First-principles data

## orthorhombic Al2SrTe4 in Cccm, no. 66, Se-for-Te substitution (site 2 of 2), substituted fraction x = 1/24
HSE06 results
lattice constant a: 6.717 Å
lattice constant b: 11.79 Å
lattice constant c: 11.83 Å
mean distance from the doped site to its 2 nearest neighbours: 2.423 Å
change in volume per atom: -0.758 %

## tetragonal AlGaCu in P4/nmm, no. 129
LDA results
density of states within about 0.2 eV of the Fermi level: 0.289 states/eV per atom

## monoclinic WTa5CN5 in Pm, no. 6, neutral Ta vacancy defect (site 5 of 5), pure-element reservoirs, 24-atom supercell
BEEF-vdW results
remark: doubtful: it includes the strain energy of another functional's geometry
defect formation energy: 3.31 eV

## MgRh2Bi4 in R-3m, (10-11) surface, 7.7 Å film
PBEsol results
work function: 4.18 eV

## trigonal La3GeS2 in P-3m1, no. 164, (11-20) face, film 6.4 angstroms in thickness
r²SCAN results
work function: 2.92 eV

## Ag3PTe4 in Pmn21, (100) surface, 4.3 Å film
SOGGA results
ionization energy: 4.52 eV

## tetragonal AlCuPt2 in P4/mmm, no. 123, Hg-for-Al substitution, substituted fraction x = 1/8
r²SCAN results
substitution energy: 2.68 eV

## V3CrSe8 in R-3m, sheet, 2 layers
r²SCAN results
net moment: 0.45 μB/atom

## Li4Ti4Pt4AlGa3 in I4mm
PET-OMAD-S (machine-learned potential) results
highest zone-centre vibration of the computed cell: 446.8 cm⁻¹

## monoclinic ordered Sr0.2Ca0.8O in C2/m, no. 12
HSE06 results
shortest distance between two atoms: 2.353 Å

## BaTeSe2 in C2/c, neutral Te-on-Se antisite, 32-atom cell
HSE06 results
theoretical widest gap near the Fermi level: 0.847 eV
theoretical gap between filled and empty levels: 0.847 eV

## orthorhombic VTi2O6 in Pnnm, no. 58, (100) face, film 7.0 angstroms in thickness
r²SCAN results
net moment: 0.11 μB/atom